## LaF3 surface with (0001) orientation, reaction La* + F* + iPrOH(g) → La(OiPr)* + HF(g) at a top La atom (originally bonded to 9 F), 1.33 nm² cell
HSE06-D3(BJ)//r²SCAN+rVV10 results
remark: not checked against measurements
reaction energy of the ligand's uptake: 0.26 eV

## Y2O3(111) (bixbyite, Ia-3, fluorinated surface, 3.1 F/nm²), reaction Y(acac)2* + F* + Hacac(g) → Y(acac)3* + HF(g) at a top Y atom (originally bonded to 3 O and 3 F), 1.94 nm² cell
r²SCAN+rVV10 results
remark: not checked against measurements; a state may be metastable
reaction energy of the ligand's uptake: 0.57 eV